Computed values

* Cs2CoCrS4 [Fddd]: r²SCAN+rVV10 magnetic moment 0.1 μB/atom